DFT results

evGW0@PBEsol gives CaGa2Te4 (Cccm) a theoretical VBM–CBM gap of 1.15 eV.
LDA gives NaBeP (P-6m2, No. 187) a lowest zone-center optical phonon frequency (negative if imaginary) of 152.1 1/cm.